Simulation summary

Crystal	Space group	System	Theory	Remark	Phonon mean free path (below which 50% of the heat is carried) [nm]
ZnInGaO4	R3m	oxygen vacancies, 1 × 10²⁰ cm⁻³ defects of charge +2 on oxygen sites surrounded by 1 Zn and 3 In, ordered structural model, at 300 K within the RTA, phonon scattering by carriers ignored	HSE06 (partly with r²SCAN force constants) + T-matrix and Boltzmann transport	the same calculation in r2SCAN missed its lab check on dopants that give free carriers; the defect's scattering is probably a little low; the real, disordered material conducts heat much less well; a lower structure may have been missed; this charge state may not be the stable one	190